Computed values

Compound & Space group & Functional & Remark & Mixing energy relative to RbTaSCl$_4$ and RbTaSI$_4$ in the C2 structure [meV atom⁻¹] \\
\hline
RbTaSI$_2$Cl$_2$ & C2 & PBEsol & doubtful: the cell and its end members may not have kept one structure & 7.574 \\